DFT results

Calculations on BiCa4I2Sb (space group P2/m) with r²SCAN+rVV10 yield a calculated Eg (direct) of 1.29 eV and a calculated Eg (with SOC) of 0.93 eV.
Calculations on NiPd2Pt6 (space group C2/m) with DFT-r2SCAN yield a resistivity × MFP, worst axis of 12.0 ×10⁻¹⁶ Ω m² and a spin polarization of the current of 15 %.
Calculations on CaLaY2 (space group R-3m) with DFT-r2SCAN yield a 5d orbital population per La atom (occupied states) of 2.5, a normalized first moment of the occupied La 5d projected density of states about EF of -0.94 eV, a 4f orbital population per La atom (occupied states) of 0.1, a normalized first moment of the occupied La 4f projected density of states about EF of -0.52 eV, a 4d orbital population per Y atom (occupied states) of 2.0 and a normalized first moment of the occupied Y 4d projected density of states about EF of -0.80 eV.
Calculations on Cs2LiNiI6 (space group P-3m1) with r²SCAN+U+rVV10 yield a formation energy per atom of -1.04 eV atom⁻¹.
Calculations on AgCuFeO4 (space group C2/m) with r²SCAN+U shifted to the HSE06 gap yield a calculated excess of the optical onset over the energy gap of 0.25 eV, a direct optical absorption onset E_onset at 10 μm⁻¹ of 1.40 eV, a direct contribution to the absorption coefficient at 589 nm of 52 per μm and an ideal solar cell efficiency for a 0.5 μm thick absorber with direct absorption only of 23.8 %.
With r²SCAN+rVV10, we obtain for YScTe2 (space group P-3m1) a hyperbolic window width of 0.00 eV and an avg. Im ε_inter for λ from 800 to 2500 nm of 18.
Calculations on Zr2TiSi2 (space group P4/mbm) with DFT-r2SCAN yield a Ti NQCC (absolute value) of 2.45 MHz, a highest Ti NQR frequency of 0.526 MHz, a principal EFG component Vzz at the Si site of 2.08 ×10²¹ V/m² and an EFG asymmetry parameter η at the Si site of 0.20.
With DFT-r2SCAN, we obtain for AlCu4La (space group Cmmm) (remark: metallic, and in good metals electrons carry most of the heat) a ratio of bulk modulus to shear modulus of 2.37, a longitudinal sound velocity of 4.75 km/s, a speed of sound (transverse waves) of 2.47 km/s, a Debye sound velocity vD of 2.76 km/s, a characteristic Debye temperature Θ of 325 K and a minimum lattice thermal conductivity κ_min of 0.84 W/m·K.
With DFT-r2SCAN, we obtain for Ce3As2N2 (space group C2/m) a 4p orbital population per As atom (occupied states) of 3.6, a mean energy of the filled arsenic 4p states measured from the valence band edge of -1.56 eV, a 2p orbital population per N atom (occupied states) of 3.7 and a mean energy of the filled nitrogen 2p states measured from the valence band edge of -2.67 eV.
Calculations on Cl5Li2Mn (space group Cm) with r²SCAN with spin–orbit coupling yield a magnetocrystalline anisotropy K of 0.31 MJ/m³ and a MCA energy of 0.36 meV per magnetic atom.
With DFT-r2SCAN, we obtain for SrScGe (space group P4/nmm) an average Bader charge of Sr of 1.29 e, an average Bader charge of Sc of 1.27 e and an average Bader charge of Ge of -2.56 e.
With DFT-r2SCAN, we obtain for CoNi3Pd4 (space group C2/m) a 3d orbital population per Co atom (occupied states) of 7.6, a normalized first moment of the occupied Co 3d projected density of states about EF of -2.82 eV, a 3d orbital population per Ni atom (occupied states) of 8.7, a normalized first moment of the occupied Ni 3d projected density of states about EF of -1.98 eV, a 4d orbital population per Pd atom (occupied states) of 9.3 and a normalized first moment of the occupied Pd 4d projected density of states about EF of -3.31 eV.
With DFT-r2SCAN, we obtain for H8Na2Pt (space group C2/m) a mean Bader atomic volume of sodium of 10.1 Å3, a mean Bader atomic volume of platinum of 22.8 Å3 and a mean Bader atomic volume of hydrogen of 8.3 Å3.
With DFT-r2SCAN, we obtain for Hf6OZr3 (space group Cmc21) an average Bader charge of Hf of -0.04 e, an average Bader charge of Zr of 0.58 e and an average Bader charge of O of -1.51 e.
With DFT-r2SCAN, we obtain for O12P4Sn (space group Pbcn) a mean Bader atomic volume of tin of 9.4 Å3, a mean Bader atomic volume of phosphorus of 2.9 Å3 and a mean Bader atomic volume of oxygen of 17.0 Å3.
With r²SCAN+U+rVV10, we obtain for Cl5RbV (space group Imm2) a 4p orbital population per Rb atom (occupied states) of 6.0, a mean energy of the filled rubidium 4p states measured from the valence band edge of -9.56 eV, a 3d orbital population per V atom (occupied states) of 3.4, a mean energy of the filled vanadium 3d states measured from the valence band edge of -2.91 eV, a 3p orbital population per Cl atom (occupied states) of 5.4 and a mean energy of the filled chlorine 3p states measured from the valence band edge of -2.28 eV.
Calculations on MgHf5Zn6 (space group Immm) with DFT-r2SCAN yield a L* value of 79, an a* (CIELAB colour) of -1, a b* of 0.00 and a C* value in CIELAB color space of 1.
With r²SCAN+U, we obtain for F7MoSr (space group P21) a DOS effective mass md* of the conduction band of 16 m0, a NC (300 K) of 1.6e+21 cm^-3, an energy offset of the next same-spin conduction band of 0.00 eV, an E_CBM(opposite spin) − E_CBM of 0.65 eV, a hole effective mass of 34 m0 and a valence-band density-of-states effective mass of 18 m0.
Calculations on Fe3Ru2V4 (space group P-3m1) with DFT-r2SCAN yield a net magnetization of 0.56 T and a spin polarization at the Fermi level of 16 %.
With DFT-r2SCAN, we obtain for CaLa2Mg9 (space group R-3m) a mean Bader atomic volume of calcium of 18.6 Å3, a mean Bader atomic volume of lanthanum of 31.9 Å3 and a mean Bader atomic volume of magnesium of 27.6 Å3.
With r²SCAN+rVV10, we obtain for CsI6In2Rb (space group R3) a Rb NQCC (absolute value) of 3.88 MHz and a highest Rb NQR frequency of 1.94 MHz.
With DFT-r2SCAN, we obtain for ordered Hf0.5Zr0.5Ag2 (space group P4/mmm) a 5d orbital population per Hf atom (occupied states) of 3.2, a normalized first moment of the occupied Hf 5d projected density of states about EF of -2.58 eV, a 4d orbital population per Zr atom (occupied states) of 3.2, a normalized first moment of the occupied Zr 4d projected density of states about EF of -2.25 eV, a 4d orbital population per Ag atom (occupied states) of 9.7 and a normalized first moment of the occupied Ag 4d projected density of states about EF of -5.71 eV.
With DFT-r2SCAN, we obtain for Ge3La2Li2 (space group Cmcm) an average Bader charge of Li of 0.84 e, an average Bader charge of La of 1.41 e and an average Bader charge of Ge of -1.50 e.
Calculations on CsRuV2O8 (space group C2/m) with DFT-r2SCAN yield a Ru NQCC (absolute value) of 13.2 MHz, a highest Ru NQR frequency of 3.88 MHz, a principal EFG component Vzz at the V site of -1.94 ×10²¹ V/m², an EFG asymmetry parameter η at the V site of 0.36, a V NQCC (absolute value) of 2.44 MHz and a highest V NQR frequency of 0.516 MHz.